crystal; system; method; remark; result
amorphous SiO_x (x = 1.5) in a supercell of composition Si44O66; reaction Si-O + H2 → Si-H + H-O of one molecule with one Si-O bond, at one 1.66 Å bond picked for a low transition state, with the attacked Si bonded to 3 O and 1 Si, and the leaving O to 2 Si at an angle of 121° to the bond, at the transition state; r2SCAN+rVV10; the glass is a bond-switching model; "wavenumber of the imaginary mode with the remaining glass immobilised 1192 cm⁻¹; Si–O distance (attacked atom to leaving atom) 1.83 Å; separation between the Si under attack and the incoming molecule's attacking H 1.75 Å; H(attacking)–H(transferred) distance 1.16 Å; distance d(O–H) between the leaving and transferred atoms 1.12 Å"
non-crystalline CaMgSi2O6; reaction Ca-O + H2 → Ca-H + H-O of one molecule with one Ca-O bond, at one 2.24 Å bond picked for a low transition state, with the attacked Ca bonded to 5 O, and the leaving O to 1 Si, 1 Mg and 1 Ca at angles of 99° and 107° to the bond, at the transition state; r2SCAN+rVV10; "a learned potential made the glass; other bonds change too; the attacked bond doesn't fully break"; "wavenumber of the imaginary mode with the remaining glass immobilised 273 cm⁻¹; Ca–O distance (attacked atom to leaving atom) 2.47 Å; separation between the Ca under attack and the incoming molecule's attacking H 2.16 Å; H(attacking)–H(transferred) distance 1.37 Å; distance d(O–H) between the leaving and transferred atoms 1.05 Å"
non-crystalline MgSiO3; reaction Mg-O + H2 → Mg-H + H-O of one molecule with one Mg-O bond, at a typical 1.99 Å Mg–O bond (attacked Mg with CN = 5 to O, leaving O bound to 1 Si + 2 Mg, angles 121° and 145° to the bond), at the saddle point; r2SCAN+rVV10; "a learned potential made the glass; other bonds change too; the attacked bond doesn't fully break; a higher saddle may lie on the way"; "wavenumber of the imaginary mode with the remaining glass immobilised 220 cm⁻¹; Mg–O distance (attacked atom to leaving atom) 2.53 Å; separation between the Mg under attack and the incoming molecule's attacking H 1.90 Å; H(attacking)–H(transferred) distance 1.78 Å; distance d(O–H) between the leaving and transferred atoms 0.99 Å"
hydrogenated amorphous silicon carbonitride (SiCN:H) with 21% H (modelled as Si46N32C26H28); reaction Si-H + HBr → Si-Br + H2 of one molecule with one Si-H bond, at one 1.5 Å bond picked as typical, with the attacked Si bonded to H at 1.50, C at 1.82, C at 1.84 and C at 1.88 Å, and the leaving H to 1 Si, at the transition state; r2SCAN+rVV10; "the glass is a bond-switching model; other bonds change too"; "wavenumber of the imaginary mode with the remaining glass immobilised 344 cm⁻¹; Si–H distance (attacked atom to leaving atom) 1.80 Å; internuclear distance r between the attacked silicon and the bromine of the attacking molecule 3.36 Å; interatomic distance between the reacting molecule's Br and the migrating H 1.92 Å; separation between the leaving and transferred hydrogen atoms 0.83 Å"
non-crystalline GeO2; reaction Ge-O + CH3OH → Ge-OCH3 + H-O of one molecule with one Ge-O bond, at one typical 1.76 Å bond of the attacked GeO4 unit, leaving O shared by 2 Ge with a bond angle of 126°, transition-state values; r2SCAN+rVV10; "a learned potential made the glass; the attacked bond doesn't fully break"; "wavenumber of the imaginary mode with the remaining glass immobilised 1168 cm⁻¹; Ge–O distance (attacked atom to leaving atom) 1.95 Å; internuclear distance r between the attacked germanium and the oxygen of the attacking molecule 1.88 Å; interatomic distance between the reacting molecule's O and the migrating H 1.24 Å; distance d(O–H) between the leaving and transferred atoms 1.23 Å"
amorphous GeSe2; reaction Ge-Se + H2 → Ge-H + H-Se of one molecule with one Ge-Se bond, at one 2.53 Å bond picked for a low transition state, with the attacked Ge bonded to 3 Se, and the leaving Se to 2 Ge at an angle of 89° to the bond, at the transition state; r2SCAN+rVV10; a learned potential made the glass; "wavenumber of the imaginary mode with the remaining glass immobilised 121 cm⁻¹; Ge–Se distance (attacked atom to leaving atom) 4.50 Å; separation between the Ge under attack and the incoming molecule's attacking H 2.02 Å; H(attacking)–H(transferred) distance 0.80 Å; distance d(Se–H) between the leaving and transferred atoms 2.24 Å"
borophosphosilicate glass with three B and two P to 14 Si (modelled as Si28B6P4O75); reaction B-O + H2S → B-SH + H-O of one molecule with one B-O bond, at one 1.36 Å bond picked as typical, with the attacked B bonded to 3 O, and the leaving O to 1 B and 1 Si at an angle of 137° to the bond, at the transition state; r2SCAN+rVV10; "the glass is a bond-switching model; the attacked bond doesn't fully break"; "wavenumber of the imaginary mode with the remaining glass immobilised 1141 cm⁻¹; B–O distance (attacked atom to leaving atom) 1.51 Å; internuclear distance r between the attacked boron and the sulfur of the attacking molecule 2.25 Å; interatomic distance between the reacting molecule's S and the migrating H 1.70 Å; distance d(O–H) between the leaving and transferred atoms 1.21 Å"